Computed values

| compound | method | remark | neutral defect formation energy under W-rich conditions, with μ_Sc referenced to hcp Sc [eV] | neutral defect formation energy under Se-rich conditions, with μ_Sc referenced to hcp Sc [eV] |
|---|---|---|---|---|
| Sc_Se in free-standing monolayer 2H-WSe2 | hybrid DFT (HSE06) | a lower bound, as the guest's own compounds aren't counted; not checked against measurements | 1.26 | 2.23 |